Calculations on Ba2 F3 N3 Sn2 (Cm, No. 8) with PET-MAD-S 1.6 (machine-learned potential) yield a shear modulus (Hill average) of 43.68 GPa, a Young's modulus (Hill average) of 110.0 GPa, a Poisson's ratio (Hill average) of 0.259, a longitudinal speed of sound in a polycrystal of 4.681 km/s, a transverse speed of sound in a polycrystal of 2.671 km/s and an elastic Debye temperature of 346.6 K. Calculations on Be1 S2 Zn1 (R3m, No. 160) (+3% biaxial strain in (0001), no Poisson relaxation) with DFT-PBEsol yield an electron effective mass of 0.42 electron masses. With PET-MAD-S 1.6 (machine-learned potential), we obtain for MoGa2B2 (Imm2) (remark: without LO-TO splitting) a highest zone-center phonon of 807 cm⁻¹. With DFT-r2SCAN, we obtain for Ca1 F4 O1 V1 (Fdd2, No. 43) a magnetic moment of 0.14 μB per atom.